Computed values

* K<sub>3</sub>RbCl<sub>4</sub>F<sub>4</sub> (Amm2): MS0 volume 23 Å³/atom
* Y2MoO2 (I4/mmm): hybrid DFT (HSE06) (remark: not the ground state) elastic Debye temperature 346.9 K
* Mg<sub>3</sub>Cd<sub>2</sub>O<sub>5</sub> (Immm): rMGGAC computed smallest direct gap 2.650 eV
* AuNi2Zn (I-4m2): DFT (r2SCAN) (remark: without LO-TO splitting) highest zone-center phonon frequency 229 cm-1
* TiRhCo<sub>2</sub> (P4/mmm): DFT-PBEsol volume 12 Å³/atom
* Al<sub>2</sub>SbAs (P4/mmm), uniaxially strained by +2.4% along [110]: TM density of states within about 0.2 eV of the Fermi level 0.500 states/eV per atom, mean Fermi velocity 6.113 10⁵ m/s, uniaxial stress, positive in tension 3.170 GPa
* Sr<sub>2</sub>CaSbBr<sub>3</sub> (P4/mmm): PET-OMAD-S (machine-learned potential) bulk modulus 29 GPa
* MgCd4S2Se3 (R3m), -4.5% uniaxial strain along [0001], other dimensions held: DFT (r2SCAN) lowest optical phonon at the zone centre (negative if imaginary) 23.19 cm⁻¹, mean electronic relative permittivity 5.655, long-wavelength refractive index (mean over directions) 2.378
* CsRbAu<sub>2</sub>H<sub>6</sub> (I-4m2): optPBE-vdW computed band gap 2.7 eV
* SrTaN<sub>2</sub> (R-3m), lattice fixed to that of CaTaN<sub>2</sub>: HISS lowest optical phonon at the zone centre (negative if imaginary) 149.1 cm⁻¹
* BaSrAg<sub>2</sub>Ge<sub>6</sub> (Amm2): WC density of states within about 0.4 eV of the Fermi level 0.289 states/eV per atom
* Zr<sub>2</sub>NbC<sub>2</sub>N (P-3m1): PET-OMAD-S (machine-learned potential) shear modulus (Hill average) 153.5 GPa, Young's modulus (Hill average) 380.1 GPa, elastic constant C11 430.0 GPa, elastic constant C12 135.4 GPa, elastic constant C13 156.8 GPa, elastic constant C33 415.7 GPa
* CaC<sub>2</sub>N<sub>2</sub>Se<sub>2</sub> (C2/c): PBEsol+D3(BJ) volume 17 Å³/atom
* HgZrPd (P4/nmm): SevenNet-l3i5 (machine-learned potential) formation energy -0.4 eV/atom
* ScAgF4 (P4/mmm): SevenNet-0 (machine-learned potential) formation energy -2.9 eV/atom
* W<sub>3</sub>VCN (Imm2), (010)-plane biaxial strain: +1.5%: DFT (r2SCAN) lattice constant a 4.279 Å, lattice constant b 4.226 Å, lattice constant c 7.986 Å, density 14.46 g/cm³, mean distance to the nearest neighbour 2.090 Å, shortest distance from C to its first shell of neighbours 2.102 Å
* HIrSSe (R3m): MACE-MPA-0 (machine-learned potential) volume 19 Å³/atom
* Zr3NiCu2Al3 (P-62m): MACE-MPA-0 (machine-learned potential) shear modulus (Hill average) 56.51 GPa, Young's modulus (Hill average) 146.5 GPa, elastic constant C11 178.7 GPa, elastic constant C12 75.26 GPa, elastic constant C13 100.2 GPa, elastic constant C33 173.1 GPa
* B2 cobalt aluminide, (111) biaxial strain, ε<sub>∥</sub> = +3%, ε<sub>⊥</sub> = 0: HSE03 density of states within about 0.2 eV of the Fermi level 0.249 states/eV per atom, mean Fermi velocity 3.201 10⁵ m/s, energy relative to the unstrained cell 29.71 meV/atom, mean in-plane stress, positive in tension 13.26 GPa
* Sc<sub>3</sub>YAlN<sub>5</sub> (I4mm): DFT (LDA) formation energy -2.1 eV/atom
* Cu<sub>3</sub>Ni (I4/mmm): DFT (r2SCAN) density 9.303 g/cm³, mean distance to the nearest neighbour 2.496 Å, lattice constant a 3.574 Å, lattice constant c 6.967 Å, mean distance from the Ni site to its 12 nearest neighbours 2.506 Å
* KRhO<sub>2</sub> (P6<sub>3</sub>/mmc): HLE16 (remark: doubtful) mean electron effective mass 2.92 m_e
* Cs2NbOCl5 (I4mm): hybrid DFT (HSE06) computed smallest direct gap 3.557 eV
* Ge<sub>3</sub>C (P-3m1): hybrid DFT (HSE06) density of states within about 0.2 eV of the Fermi level 0.053 states/eV per atom